[PBEsol] AuAg₃ (No. 62), gallium dopant on a gold site, substitution level 1/8: mean density of states in a window of roughly ±0.4 eV centred on EF = 0.268 states/eV per atom
[HSE06] Y₈Ge₃PS₄ (No. 166), neutral sulfur on the germanium site, supercell of 32 atoms: mean density of states in a window of roughly ±0.4 eV centred on EF = 0.202 states/eV per atom
[N12] Ba₃Sr₂Al₅Sn (No. 187), neutral strontium vacancy, supercell of 33 atoms: mean density of states in a window of roughly ±0.4 eV centred on EF = 0.555 states/eV per atom
[HSE06] CaNb₆Sn₆ (No. 191), indium dopant on a tin site (site 1 of 3), substitution level 1/12: mean density of states in a window of roughly ±0.4 eV centred on EF = 0.423 states/eV per atom
[r2SCAN+rVV10] NiPdZn10 (Imm2): mean density of states in a window of roughly ±0.4 eV centred on EF = 0.272 states/eV per atom, mixing energy relative to PdZn₅ and NiZn₅ in the P6̄2m structure = 1.488 meV per atom
[PBEsol] TiNi₅As (No. 123), neutral arsenic on the nickel site (10-fold site), supercell of 28 atoms: mean density of states in a window of roughly ±0.4 eV centred on EF = 0.614 states/eV per atom
[HISS] Cd₂SnGeAs₄ (No. 121): mean density of states in a window of roughly ±0.4 eV centred on EF = 0.054 states/eV per atom
[HSE06] Sc4AsSb3 (Cmmm), Ge substituting for As, 1 in 4: mean density of states in a window of roughly ±0.4 eV centred on EF = 0.132 states/eV per atom
[BEEF-vdW] AgCuSnTe₃ (No. 11), neutral copper vacancy, supercell of 24 atoms (remark: doubtful: the cells may differ in a second way, such as a distortion that only some of them made, so their differences needn't come from the stated change): mean density of states in a window of roughly ±0.4 eV centred on EF = 0.501 states/eV per atom
[r2SCAN+rVV10] ScTaFe4 (F-43m), neutral Ta-on-Sc antisite, 24-atom cell: mean density of states in a window of roughly ±0.4 eV centred on EF = 0.626 states/eV per atom, near-EF spin polarization = 9.80 %, net spin magnetisation per cell = 29.72 μB, largest local magnetic moment (spin contribution) = 2.424 μB
[optB88-vdW] MgTi₂C (No. 166), silicon dopant on a carbon site, substitution level 1/7: mean density of states in a window of roughly ±0.4 eV centred on EF = 0.631 states/eV per atom
[r2SCAN] AgCu₇ (No. 65): mean density of states in a window of roughly ±0.4 eV centred on EF = 0.280 states/eV per atom
[optB88-vdW] Mo₂GaC MAX phase, ruthenium dopant on a molybdenum site, substitution level 1/16: mean density of states in a window of roughly ±0.4 eV centred on EF = 0.613 states/eV per atom
[OFR2] Nb₈AsP₇ (No. 35): mean density of states in a window of roughly ±0.4 eV centred on EF = 0.276 states/eV per atom
[r2SCAN] Ni₅Si (No. 12): mean density of states in a window of roughly ±0.4 eV centred on EF = 0.925 states/eV per atom, near-EF spin polarization = -44.58 %, largest local magnetic moment (spin contribution) = 0.420 μB
[PBEsol] rock-salt NbC (No. 225), cadmium dopant on a niobium site, substitution level 1/16: mean density of states in a window of roughly ±0.4 eV centred on EF = 0.370 states/eV per atom
[LDA] LaAg₃Zn₂ (No. 191), neutral zinc vacancy, supercell of 36 atoms: mean density of states in a window of roughly ±0.4 eV centred on EF = 0.573 states/eV per atom
[r2SCAN] CoCu₃Al₅ (No. 5), lead dopant on an aluminum site (next to 4 Cu), substitution level 1/20: mean density of states in a window of roughly ±0.4 eV centred on EF = 0.375 states/eV per atom, near-EF spin polarization = -18.23 %, largest local magnetic moment (spin contribution) = 1.766 μB
[PBEsol] NiAgCu₂ (No. 139), neutral interstitial hydrogen atom, supercell of 32 atoms: mean density of states in a window of roughly ±0.4 eV centred on EF = 0.568 states/eV per atom
[HISS] La₂AgSi₃ (No. 187), neutral lanthanum vacancy, supercell of 24 atoms: mean density of states in a window of roughly ±0.4 eV centred on EF = 0.415 states/eV per atom
[PBEsol] Zr5Sb3 (P63/mcm), neutral Sb-on-Zr antisite (5-fold site), 48-atom cell: mean density of states in a window of roughly ±0.4 eV centred on EF = 0.719 states/eV per atom
[SOGGA] Ru₃Rh₂CoAl₆ (No. 12) (remark: doubtful: the average over energy may be far from the value at the Fermi level itself, and can even change the other way): mean density of states in a window of roughly ±0.4 eV centred on EF = 0.505 states/eV per atom
[HSE12] Ni4GeSi3 (Cmc21), Al substituting for Si (next to 6 Ni and 2 Si), 16.7% Al: mean density of states in a window of roughly ±0.4 eV centred on EF = 0.170 states/eV per atom
[vdW-DF-cx] MgZrCo₄ (No. 216), tin dopant on a magnesium site, substitution level 1/4: mean density of states in a window of roughly ±0.4 eV centred on EF = 1.291 states/eV per atom, near-EF spin polarization = -44.43 %, net spin magnetisation per cell = 13.82 μB, largest local magnetic moment (spin contribution) = 0.991 μB
[r2SCAN+D3(BJ)+SOC] Ti₃InN₂ (No. 194): mean density of states in a window of roughly ±0.4 eV centred on EF = 0.501 states/eV per atom
[HSE06] ScVAu₄ (No. 123), neutral vanadium vacancy, supercell of 24 atoms: mean density of states in a window of roughly ±0.4 eV centred on EF = 0.320 states/eV per atom, near-EF spin polarization = -10.59 %, net spin magnetisation per cell = 7.45 μB, largest local magnetic moment (spin contribution) = 2.580 μB
[HISS] HfCu2 (P6/mmm), Ag substituting for Cu, 1 in 24: mean density of states in a window of roughly ±0.4 eV centred on EF = 0.385 states/eV per atom
[LDA] LaCu₄Al₈ (No. 71), neutral aluminum self-interstitial, supercell of 26 atoms: mean density of states in a window of roughly ±0.4 eV centred on EF = 0.346 states/eV per atom
[HSE06] HfTiSb (No. 129), neutral titanium vacancy, supercell of 24 atoms: mean density of states in a window of roughly ±0.4 eV centred on EF = 0.463 states/eV per atom
[PBEsol] Nb₂MoAl₃N₆ (No. 156), neutral niobium on the aluminum site (site 1 of 3), supercell of 48 atoms: mean density of states in a window of roughly ±0.4 eV centred on EF = 0.438 states/eV per atom
[rVV10] RuI₃ (No. 193), cobalt dopant on a ruthenium site, substitution level 1/6: mean density of states in a window of roughly ±0.4 eV centred on EF = 0.830 states/eV per atom, near-EF spin polarization = -6.43 %, net spin magnetisation per cell = 0.773 μB, largest local magnetic moment (spin contribution) = 0.447 μB
[PBEsol] Y₅S₆ (No. 12): mean density of states in a window of roughly ±0.4 eV centred on EF = 0.342 states/eV per atom, VRH shear modulus G = 49.41 GPa, Hill-averaged Young's modulus = 122.9 GPa, Poisson's ratio (Voigt–Reuss–Hill average) = 0.243, longitudinal wave velocity of the polycrystalline aggregate = 5.771 km s⁻¹, transverse sound velocity vt of the polycrystalline aggregate = 3.361 km s⁻¹